First-principles data

When Ag on Al's site in wurtzite AlN [P63mc] (charge -1, spin 1/2, about C3v symmetry, nucleus: Al with 4 N at 1.89 to 1.91 Å, 7.09 Å from the atom with the most spin) is calculated with HSE06, the ²⁷Al quadrupolar coupling constant is 1.28 MHz, the asymmetry parameter of the electric-field-gradient (EFG) tensor is 0.00, the atomic spin population (Voronoi partitioning) is 0.004 electrons, the Ns↑ − Ns↓ in the atom's PAW sphere is 0.001 electrons, the p contribution to the site's PAW-sphere spin magnetisation is 0.002 electrons and the Nd↑ − Nd↓ in the atom's PAW sphere is 0.001 electrons.